{"compound": "bromine (Br)", "space_group": "Cmce", "method": "diffusion Monte Carlo on cohesion (with LDA's fixed nodes, against r²SCAN+rVV10)", "ΔE_coh (DMC − DFT) [eV/atom]": -0.13}
{"compound": "normal spinel magnesium aluminum oxide", "method": "diffusion Monte Carlo on cohesion (with LDA's fixed nodes, against r²SCAN)", "ΔE_coh (DMC − DFT) [eV/atom]": -0.07}